Simulation summary

At the RPBE//rev-vdW-DF2 level, an N,N'-dimethylacetamidinate (Me-amd) adlayer on Al/Ru-terminated RuAl(110) (1.01 nm² cell, Me-amd: N,N'-dimethylacetamidinate) (remark: not checked against measurements; the surface itself rearranges; at best metastable in rev-vdW-DF2; a forced packing, past saturation) shows a mean formation energy per adsorbate at 4.9 per nm², referenced to CH₄(g), NH₃(g) and H₂(g) of 7.45 eV.

At the rev-vdW-DF2 level, atomic fluorine adsorbed as a layer on Al-terminated Ni₂Al₃(10-11) (simulation cell of 1.21 nm² in the surface plane) (remark: not checked against measurements; the surface itself rearranges) shows a mean reaction energy per adsorbate for forming the adlayer from F₂(g), at 6.6 nm⁻² of -4.63 eV, a mean reaction energy per adsorbate for forming the adlayer from F₂(g), at 8.3 nm⁻² of -4.63 eV, a mean reaction energy per adsorbate for forming the adlayer from F₂(g), at 10.8 nm⁻² of -4.59 eV, a mean reaction energy per adsorbate for forming the adlayer from F₂(g), at 12.4 nm⁻² of -4.56 eV and a mean reaction energy per adsorbate for forming the adlayer from F₂(g), at 17.4 nm⁻² of -4.46 eV.